First-principles data

Task: estimate the TASK result for V_Ga near the interface of Si3N4 on polar Al0.25Ga0.75N surfaces (d = 5.8 Å from interface 1 on the Al0.25Ga0.75N side, metal-polar Al0.25Ga0.75N (0001) contacting Si3N4, 4×N coordination) (remark: one site in one model; the defect moves or rebonds away from this site; the same calculation in HSE06 missed its lab check).
Answer: +3/0 CTL relative to the Al0.25Ga0.75N VBM 0.30 eV

Task: estimate the HSE result for a vacant Al site near the interface of SiO2 on both polar faces of Al0.25Ga0.75N (0.6 Å into the Al0.25Ga0.75N from interface 1, the metal face, (0001), of Al0.25Ga0.75N against SiO2, at a site bonded to 3 N + 1 O) (remark: one site in one model; one charge is only metastable; the defect moves or rebonds away from this site; includes a wider rearrangement of the stack; not converged with the cell's size; this method missed its lab check).
Answer: +4/+3 CTL relative to the Al0.25Ga0.75N VBM -0.05 eV, CTL (+4/+3) depth below the Al0.25Ga0.75N CBM 3.77 eV, defect level (+4/+3) above E_V of a-SiO2 0.93 eV and (+4/+3) charge transition level below the CBM of amorphous SiO2 6.54 eV